r²SCAN+rVV10 run on GaTe (P-6m2) finished: electron affinity of an isolated layer = 3.69 eV, single-layer thickness (outermost atoms, center to center) = 4.95 Å, strain ε of the layer when freed from the bulk = -0.2 %, bulk layer spacing d = 8.46 Å, shortest distance between atoms in adjacent layers = 4.23 Å
r²SCAN with HSE06 band edges run on barium tetragermanate-type BaSi4O9 (P321), missing Ba atom (VBa) (remark: further charges may be stable) finished: no. of unpaired electrons for defect charge +2 = 0.00, no. of unpaired electrons for defect charge -1 = 1, no. of unpaired electrons for defect charge -2 = 0.00
PBE0 run on monoclinic ZrO2, Si-F pair (Si_Zr–F_i) (remark: the host may rearrange around Si_Zr–F_i(0); Si_Zr–F_i can rearrange into a lower defect; the host may rearrange around F_i(0); F_i can rearrange into a lower defect) finished: binding energy (positive = bound) for (Si_Zr–F_i) (q = 0) from Si_Zr (q = 0) + F_i (q = 0) = 0.80 eV
r²SCAN with HSE06 band edges run on BiAsO4 (P21/c), Pr on Bi's site, in the growth that favours it most finished: ΔE_f(q = 0) with the Fermi energy at the VBM = 0.02 eV
HSE06 run on YNb3S6 (P63/mcm), (10-11) surface, ending in Nb over S, S, Nb, S and Y, from the bulk band edges finished: CBM depth below vacuum = 3.15 eV
r2SCAN run on monoclinic CoGeS(100) surface (P21/c), outermost layer S, subsurface Co finished: surface energy γ = 1.13 J m⁻²
r2SCAN run on orthorhombic Y4CrOS6(110) surface (Pmn21), outermost layer half a plane of Cr, subsurface 2 S finished: surface relaxation Δz of the outer Cr atoms (relative to the slab center, outward positive) = -0.09 Å
r2SCAN run on orthorhombic La2CuMnSe5 (Cmc21), neutral missing Mn atom (VMn), Mn-rich limit finished: formation energy before relaxation = 3.11 eV, change in total magnetization = -6.4 Bohr magnetons
HSE06 run on orthorhombic NdPS(101) surface (Pnma), outermost layer Nd, subsurface Nd and S, from the bulk band edges (remark: 4f levels left out) finished: ionisation energy = 4.14 eV
HSE06 run on ceria (CeO2) (Fm-3m), Sc on Ce's site next to a vacancy of O finished: M_tot (q = +2) = 1 Bohr magnetons, M_tot (q = +1) = 0 Bohr magnetons
r2SCAN run on PdSbSe (P213), (110) surface, ending in Se over Pd2SbSe finished: surface relaxation Δz of the outer Se atoms (relative to the slab center, outward positive) = -0.30 Å
r2SCAN run on V6Ga5 (P63/mmc), (10-10) surface, ending in 2 Ga over 2 V and, on the other side, ending in V over Ga finished: mean surface energy γ = 2.08 J m⁻², mean direction-averaged surface stress (tensile positive) = 0.7 N/m